Compound, Space group, Functional, Volume [Å³ per atom]
SnLa₂S₅, Pbam, DFT (r2SCAN), 22.8
OH₂SeCl₂, P1, r2SCAN+rVV10, 17.4